Simulation summary

Calculations on Sn-for-Ru substitution in amorphous Ru80P20 (average over sites) with RPBE on r²SCAN geometries (remark: not checked against measurements; a learned potential made the glass; some hops end in hardly any well; only 2 sites gave a value; sites were chosen for an easy hop of the host's atom) yield a ΔE‡ for the hop into a neighboring Ru vacancy of 0.43 eV.